Simulation summary

According to DFT-r2SCAN, a neutral vacant aluminum site (Va_Al) (next to 6 Al and 6 Ti) in Ti₃Ta₃Al₂C₄ in P3m1 (supercell of 48 atoms) has a mean outward NN displacement Δr around the defect of -0.005 Å and a maximum host-atom displacement of 0.077 Å.
According to DFT-PBEsol, a neutral vacant boron site (Va_B) in BP (boron phosphide) in Imm2 (32-atom supercell at -1.2% (110) epitaxial strain) has a mean outward NN displacement Δr around the defect of -0.024 Å and a maximum host-atom displacement of 0.039 Å.
At the rVV10 level, a neutral vacant sulfur site (Va_S) (site 2 of 3) in MoSTe in Cm (supercell of 27 atoms) shows a mean outward NN displacement Δr around the defect of -0.002 Å and a maximum host-atom displacement of 0.074 Å.
At the DFT-PBEsol level, a neutral Si vacancy in SiGe in C2/m (under -1% of biaxial strain in the (11-20) plane ({110} on the underlying cubic axes), 36-atom cell) shows a mean outward NN displacement Δr around the defect of -0.426 Å and a maximum host-atom displacement of 0.934 Å.
According to DFT-PBEsol, a neutral Rh-on-Cu antisite (3-fold site) in CuRh2N2Cl2 in R3m (28-atom cell) has a mean outward NN displacement Δr around the defect of 0.064 Å and a maximum host-atom displacement of 0.246 Å.
At the r2SCAN+D3(BJ) level, a neutral vacant molybdenum site (Va_Mo) (site 1 of 2) in NbWMo₂Se₈ in Pmm2 (supercell of 24 atoms) shows a mean outward NN displacement Δr around the defect of -0.005 Å and a maximum host-atom displacement of 0.070 Å.
At the DFT-PBEsol level, a neutral Si vacancy (site 2 of 4) in Ge3Si5 in Amm2 (32-atom cell) shows a mean outward NN displacement Δr around the defect of -0.340 Å and a maximum host-atom displacement of 0.419 Å.
At the DFT-PBE level, a neutral vacant oxygen site (Va_O) in CuO (cupric oxide) in P4₂/mmc (supercell of 32 atoms) shows a mean outward NN displacement Δr around the defect of -0.150 Å and a maximum host-atom displacement of 0.153 Å.